Simulation summary

compound, symmetry, case, theory, remark, result
monoclinic (P21/c) HfO2, -, "clamped to the polar phase's (001) plane at -3% biaxial strain, in its own lowest orientation", r2SCAN+rVV10, -, mean net Bader charge of Hf 2.71 e; mean net Bader charge of O -1.35 e
isolated neutral Tc–Hf diatomic system, -, "lowest electronic state found, relative to the separated-atom limit", scalar-relativistic PBE0, "not checked against measurements; lacks spin-orbit coupling, which matters here", pair potential V(r) at r = 1.1 Å 122.3 eV; pair potential V(r) at r = 1.2 Å 71.85 eV; pair potential V(r) at r = 1.3 Å 41.04 eV; pair potential V(r) at r = 1.4 Å 22.12 eV; pair potential V(r) at r = 1.5 Å 10.65 eV; pair potential V(r) at r = 1.6 Å 3.907 eV
H-terminated Si0.5Ge0.5(100)-(2×1) (one H per dimer atom), -, "loss peak (mostly the Ge-H stretch of GeH bonded to Ge and two Si) in the infrared difference spectrum (after less before, reacting groups only, field normal to the surface, 20 cm-1 line width) of the step Si-H* + HfCl4 → Si-HfCl3* + HCl, A_cell = 1.2 nm²", r2SCAN+rVV10, "not checked against measurements; this method's intensities are noisy on Si and Ge, and weak ones by twofold or more; one random arrangement of the alloy; the product may have lower forms", IR intensity loss per cell (equivalent single line of the same peak height) 27 km/mol
Rh(CH2CHCH2)(CO)2* + H* → Rh(CO)2* + CH3CHCH2* step on the (111) surface of Rh, -, -, harmonic transition-state theory on r2SCAN+rVV10//rev-vdW-DF2, the same calculation in rev-vdW-DF2 missed its lab check on barriers; DFT didn't follow the whole path; the slab's lower magnetic state isn't used, "log10 of the site-normalized forward rate constant in s⁻¹ at unit coverages, 200 °C 1.1; log10 of the site-normalized forward rate constant in s⁻¹ at unit coverages, 300 °C 3.2; log10 of the site-normalized forward rate constant in s⁻¹ at unit coverages, 400 °C 4.6; log10 of the site-normalized backward rate constant in s⁻¹ at unit coverages, 300 °C 5.2"
rutile-structured TiO2 with Ti-site Zr substitution (1 in 8 f.u.), -, "(110) film at -2% biaxial strain, space group Imm2", PBEsol, not checked against measurements; for one orientation of the dopants, strain-induced energy change ΔE from the zero-stress state 35.8 meV per formula unit; ½(σ_11 + σ_22) in the film plane (positive when tensile) -9.7 GPa
OH-terminated amorphous SiO2 (4.1 OH nm⁻²), -, "bis(ethylcyclopentadienyl)ruthenium adsorbed on a full inhibitor layer of CF3COOH (bound by CF3COOH + OH* → C2O2F3* + H2O; 3.4 per nm²), lateral cell area 1.45 nm², under 10 Pa of gas", transition-state theory on ωB97M-V//r2SCAN+rVV10, not checked against measurements; crowded by its periodic images; one patch of a glass that a learned potential made; the slab has a lower form; with estimated vibrations, "log₁₀ of the equilibrium fractional surface coverage of the undissociated molecule at 250 °C, reactions excluded -7.8"
low-density amorphous InGaZnO4 (4.75 g/cm³), -, "O atom (bonded to 1 Ga and 2 Zn; 3.71 Å from the defect) at an O vacancy (charge 0; the missing O was bonded to 1 In, 1 Ga and 1 Zn; nearest metals In at 1.5 Å, Zn at 1.7 Å, Ga at 2.7 Å, Zn at 2.9 Å and Zn at 3.5 Å)", LAK on r2SCAN geometries, such values missed their lab check; a learned potential made the glass; includes a lasting rearrangement of the glass, C_Q(¹⁷O) 4.55 MHz
diamond cubic Si, -, "Ni_i-S_Si pair, overall spin moment 1 μB when the defect charge is +1, 0 μB when it is 0, metastable arrangement when it is +1", DD-r2SCAN, "it has rearranged away from the named sites; from an extrapolated curve; such barriers missed their lab check, and real ones can be far lower", "hole capture barrier E_b (classical, CCD, initial charge state q = 0) 0.18 eV"
gas-phase dissociative ionization e⁻ + Zr(NCO)(OMe)3 → Zr(NCO)(OMe)2 + OCH3⁺ (rearranged) + 2 e⁻, -, -, r2SCAN-D4//ωB97X-D3(BJ), not checked against measurements, thermochemical threshold at 0 K 12.13 eV
β-SiC, -, "H_i-V_Si pair, 3C polytype, charge 0, spin 3/2, about C3v symmetry, nucleus: C with 4 Si at 1.88 to 1.89 Å, 2.91 Å from the atom with the most spin, mean of 6 alike", PBEsol on HSE06 geometries, a state with opposed spins is lower; not HSE06's ground state, "¹³C isotropic hyperfine parameter a_iso 5.09 MHz; dipolar part of the ¹³C hyperfine interaction, (A∥ − A_iso)/2 1.74 MHz; net spin within the atom's Voronoi cell 0.048 electrons"
Ti(0001) clean surface, -, "reaction MoO2Cl2 → MoO2Cl* + Cl* (dissociative adsorption), lateral cell area of 1.19 nm²", RPBE//r2SCAN+rVV10, not checked against measurements; its electronic state is in doubt; other bonds change too; r2SCAN+rVV10's magnetism here may be an artefact, "energy of reaction, from isolated reactants to product -7.10 eV"
a Si dangling bond (backed by two Si and one O) with added F near the interface of SiO2 on Si(001) (model 3), -, 0.8 Å into the Si from interface 2, r²SCAN, "one site in one model; the site was built around H, so may be tight; a lower structure may be missing; not checked against measurements", "binding energy E_b (> 0 if bound) with respect to the F interstitial 8.1 Å deep in Si, for E_F at the Si VBM 2.28 eV; binding energy relative to interstitial F at a depth of 8.1 Å in the Si (positive if bound) with the Fermi level at Si midgap 2.93 eV; E_b (relative to F_i at 8.1 Å depth in Si, E_F = E_C of Si, positive if bound) 3.12 eV"
the reaction CH3CCHCCH3* → CH3CCHCCH2* + H* on Al/Sc-terminated Al3Sc(111), -, -, RPBE//rev-vdW-DF2, not checked against measurements, ΔE_rxn (species adsorbed separately) 0.52 eV
gaseous InHMe⁻, -, anion of: hydrido(methyl)indium, ωB97M-V//ωB97X-D3(BJ), -, ground state multiplicity M 1
gas-phase dissociative ionization e⁻ + SiF(NMe2)2 → Si(NMe2)2 + F⁺ + 2 e⁻, -, -, r2SCAN-D4//ωB97X-D3(BJ), not checked against measurements, thermochemical threshold at 0 K 22.41 eV
cubic TiC, Fm-3m, "dissolved W, rich conditions defined by equilibrium with the elemental solids or by vacancy formation energies falling to zero, other intermetallic or compound phases disregarded", PBEsol on r2SCAN geometries, "not checked against measurements; a lower, disordered structure isn't counted; this route is in doubt", "Q_int (equilibrium, Ti-rich, from the most stable site) 11.31 eV; Q_int (equilibrium, C-rich, from the most stable site) 11.98 eV"
wurtzite AlN, -, "As_i, q = -1, n_def = 1 × 10²⁰ cm⁻³, no scattering by free carriers", PBEsol (partly with r2SCAN force constants) + T-matrix and Boltzmann transport, "the same calculation in r2SCAN missed its lab check on dopants that give free carriers; the defect's scattering is probably a little low; rough, as an atom is too loosely held to be harmonic", "κ_L (⊥ c, 300 K) 60.0 W m-1 K-1; c-axis lattice thermal conductivity κ_L at 300 K 71.5 W m-1 K-1"
reaction Ru(EtCp)2* → Ru(EtCp)* + (EtCp)* on Ru(0001) precovered with 10.1 H per nm², -, lateral cell area: 1.59 nm², RPBE//rev-vdW-DF2, the search may have missed a lower arrangement of the layer; the clean surface's value is doubtful; DFT didn't follow the whole path, "change in transition-state energy from the clean surface, with both energies relative to the gas 0.03 eV"
Nb single atom + V_S(top) in free-standing GaS monolayer, -, "as adsorbed, incident from above, supercell with 63 atoms in the sheet", HSE06+rVV10 on r2SCAN+rVV10 geometries, -, "E_HOMO vs. vacuum level on the side with the atom -5.69 eV; bottom empty electronic level, measured from the vacuum level on the side where the atom sits -3.69 eV"
clean TiN(100) surface, -, "reaction Ru(tmm)(CO)3 → Ru(tmm)(CO)2* + CO* (Ru(tmm)(CO)3 = tricarbonyl(trimethylenemethane)ruthenium) at a full inhibitor layer of aniline (bound by aniline → C6H6N* + ½ H2; 4.5 per nm²), less one molecule per cell,, slab cell with a surface area of 1.78 nm²", optB88-vdW//r2SCAN+rVV10, not checked against measurements, reaction energy from the separated reactants to the adsorbed products -0.02 eV
*CHNH2 → *NH2 + *CH on the Al-terminated (110) facet of Al3Ti, -, -, optB88-vdW//rev-vdW-DF2, not checked against measurements, ΔE_rxn (species adsorbed separately) -1.28 eV
gaseous CI4⁻, -, "doublet, anion of: tetraiodomethane", ωB97X-D3(BJ), -, ZPE 0.118 eV; lowest harmonic vibrational frequency 62 cm⁻¹; maximum harmonic vibrational wavenumber 474 cm⁻¹
amorphous gallium zinc oxide with an atomic Ga:Zn ratio of 1:5, -, "O atom (neighbours Zn at 1.82 Å (which has 3 O), Zn at 2.00 Å (4 O), Zn at 2.06 Å (4 O), Zn at 2.16 Å (4 O); 2.46 Å from the defect) at an O vacancy (charge +2; the missing O was bonded to 4 Zn; nearest metals Zn at 2.1 Å, Zn at 2.3 Å, Zn at 2.3 Å, Zn at 2.4 Å and Zn at 2.9 Å)", LAK on r2SCAN geometries, such values missed their lab check; a learned potential made the glass, C_Q(¹⁷O) -1.54 MHz; asymmetry η_Q of the quadrupole coupling tensor 0.67
amorphous In-Ga-Zn-O (In:Ga:Zn = 1:2:1), -, "Ga atom (bonded to 4 O; 3.87 Å from the defect) at an O vacancy (charge 0; the missing O was bonded to 1 In and 2 Ga; nearest metals Ga at 1.4 Å, In at 1.7 Å, Ga at 2.9 Å, Zn at 3.3 Å and Ga at 3.4 Å)", LAK on r2SCAN geometries, such values missed their lab check; a learned potential made the glass, ⁷¹Ga quadrupole coupling constant (C_Q) -35.8 MHz
Al-terminated CsCl-type NiAl(100) roughened by 0.25 monolayer of its own atoms on random lattice sites, -, "mean of 2 samples, 131 Å² surface cell", LAK + Boltzmann transport, the same calculation in r2SCAN missed its lab check on pure metals, diffuse scattering fraction 1 - p (0 for specular scattering) 0.761; (ρ − ρ_bulk)·d per surface of a thick film 8.58 μΩ cm nm
the aqueous cleavage of the Ge-Si bond of GeH2(SiH3)-SiH3 (a cluster model of SiGe) by water, -, "3 further explicit waters, in pure water, direct path with no adduct", PBE0-D3(BJ)/SMD//B3LYP-D4, "this method missed its lab check; in ωB97M-V/SMD it lies below a neighboring minimum, so is no barrier from that side", "ΔG(TS2, 2 H transfers) vs. separated reactants at 25 °C 176.5 kJ mol⁻¹"
Al–O scission reaction between NH3 and a water-solvated aluminum silicate cluster (Al(OH)2(H2O)-OSi(OH)3), -, "3 additional explicit H₂O, etchant at 1 mol L⁻¹, path starting with binding of the new group at the metal center", ωB97M-V/C-PCM//B3LYP-D4, "this method missed its lab check; includes the metal's uptake of water; the metal may hold too few waters; forms with a further bridge, which can be much lower, were left out", "G_rel of the product complex (25 °C, reference: infinitely separated reactants) 0.4 kJ mol⁻¹"
gaseous IrCl3Br, -, name: bromotrichloroiridium, CCSD(T)//ωB97X-D3(BJ), not checked against measurements, negative-ion vertical detachment energy 4.69 eV
gaseous TiH3Cl, -, name: chlorotrihydridotitanium, ωB97X-D3(BJ), -, titanium–hydrogen distance (centre to ligand) 1.681 Å; r(Ti-Cl) 2.166 Å; angle Cl-Ti-H 110 °; angle between two Ti–H bonds 109 °
clean alpha-Al2O3 (0001), -, "ordered monolayer of the carboxylic acid C9H18O2 (R-COOH → RCOO* + H*, R = octyl, H* on a surface anion)", optB88-vdW on rev-vdW-DF2 geometries, this kind of calculation missed its lab check, "surface coverage that minimizes the energy per molecule (out of 2.56, 3.41 and 5.11) 3.41 molecules/nm²"
α-GaN, -, "N_i-H_i pair, charge +1, spin 1/2, about C1 symmetry, nucleus: N with 1 H at 1.03 Å, 1 N at 1.34 Å and 2 Ga at 1.97 to 1.99 Å, part of the defect, 1.34 Å from the atom with the most spin", PBEsol on HSE06 geometries, -, ¹⁴N isotropic hyperfine coupling constant 1.66 MHz; ¹⁴N anisotropic hyperfine constant b (A∥ = a + 2b) 10.9 MHz; ¹⁴N quadrupole coupling constant e²qQ/h 2.62 MHz; net spin within the atom's Voronoi cell 0.172 electrons
near-interface oxygen vacancy in a-Al2O3/a-InGaZnO4, -, "2.4 Å into the amorphous InGaZnO4 from interface 1, total charge 0, reaction: the O vacancy + H2 → 2 H on its cations", r2SCAN + transition-state theory with a kT/h prefactor, one path at one site in one model; the H2 is bound to the site; may include a change elsewhere in the stack; not checked against measurements, "log10 of the backward rate constant in s⁻¹, including ZPE correction, at 125 °C -6.4; log10 of the backward rate constant in s⁻¹, including ZPE correction, at 400 °C 1.7"